DFT results

- bare NiAl(110), ordered monolayer of the phosphonic acid C8H19O3P (R-PO(OH)2 → RPO3H* + ½ H2, R = octyl), 4.33 molecules per nm², 1 per cell: rev-vdW-DF2 (remark: this kind of calculation missed its lab check) d_SAM (top uncoated-surface atom to top adsorbate atom, excl. H) 11.5 Å
- pristine (111) facet of Au, ordered monolayer of the sulfonic acid C18H38O3S (R-SO3H → RSO3* + ½ H2, R = octadecyl), surface density 4.58 molecules per nm², 1 in each cell: rev-vdW-DF2 (remark: this kind of calculation missed its lab check; without the herringbone reconstruction) d_SAM (top uncoated-surface atom to top adsorbate atom, excl. H) 21.2 Å
- bare Pt(111), ordered monolayer of the thiol C7H8S (R-SH → RS* + ½ H2, R = benzyl), 5 molecules per nm², 2 per cell: rev-vdW-DF2 (remark: this kind of calculation missed its lab check) d_SAM (top uncoated-surface atom to top adsorbate atom, excl. H) 7.2 Å
- bare rutile SnO2(110), ordered monolayer of the alcohol C10H5F17O (R-OH → RO* + H*, R = 1H,1H,2H,2H-perfluorodecyl, H* on a surface anion), surface density 2.33 molecules per nm², 1 in each cell: rev-vdW-DF2 (remark: this kind of calculation missed its lab check; sensitive to the slab's thickness) d_SAM (top uncoated-surface atom to top adsorbate atom, excl. H) 9.5 Å
- pristine (111) facet of Ag, ordered monolayer of the amine C12H27N (R-NH2 → RNH2*, R = dodecyl), surface density 4.63 molecules per nm², 1 in each cell: rev-vdW-DF2 (remark: this kind of calculation missed its lab check) d_SAM (top uncoated-surface atom to top adsorbate atom, excl. H) 14.8 Å
- pristine (111) facet of Pd, ordered monolayer of the thiol C6H6S (R-SH → RS* + ½ H2, R = phenyl), surface density 5.09 molecules per nm², 2 in each cell: rev-vdW-DF2 (remark: this kind of calculation missed its lab check; r2SCAN+rVV10's magnetism here may be an artefact) d_SAM (top uncoated-surface atom to top adsorbate atom, excl. H) 6.0 Å
- bare rutile GeO2(110), ordered monolayer of the alcohol C4H10O (R-OH → RO* + H*, R = butyl, H* on a surface anion), surface density 2.8 molecules per nm², 1 in each cell: rev-vdW-DF2 (remark: this kind of calculation missed its lab check; sensitive to the slab's thickness) d_SAM (top uncoated-surface atom to top adsorbate atom, excl. H) 3.1 Å
- bare hexagonal La2O3(0001), ordered monolayer of the phosphonic acid C18H39O3P (R-PO(OH)2 → RPO3H* + H*, R = octadecyl, H* on a surface anion), surface density 2.99 molecules per nm², 2 in each cell: rev-vdW-DF2 (remark: this kind of calculation missed its lab check; protons moved, so the layer isn't quite the equation's product; includes a rearrangement of the surface) d_SAM (top uncoated-surface atom to top adsorbate atom, excl. H) 14.8 Å
- bare Rh(111), ordered monolayer of the thiol C2H6S (R-SH → RS* + ½ H2, R = ethyl), 4.02 molecules per nm², 1 per cell: rev-vdW-DF2 (remark: this kind of calculation missed its lab check) d_SAM (top uncoated-surface atom to top adsorbate atom, excl. H) 3.7 Å
- unpassivated (010) face of β-Ga2O3, ordered monolayer of the amine C12H27N (R-NH2 → RNH2*, R = dodecyl), surface density 4.37 molecules per nm², 3 in each cell: rev-vdW-DF2 (remark: this kind of calculation missed its lab check; includes a rearrangement of the surface) d_SAM (top uncoated-surface atom to top adsorbate atom, excl. H) 13.5 Å
- adsorbate-free TiC(100), ordered monolayer of the amine C12H27N (R-NH2 → RNH2*, R = dodecyl), surface density 4.29 molecules per nm², 2 in each cell: rev-vdW-DF2 (remark: this kind of calculation missed its lab check) d_SAM (top uncoated-surface atom to top adsorbate atom, excl. H) 13.9 Å
- bare wurtzite ZnO(10-10), ordered monolayer of the alcohol C12H26O (R-OH → RO* + H*, R = dodecyl, H* on a surface anion), 2.98 molecules per nm², 1 per cell: rev-vdW-DF2 (remark: this kind of calculation missed its lab check) d_SAM (top uncoated-surface atom to top adsorbate atom, excl. H) 9.1 Å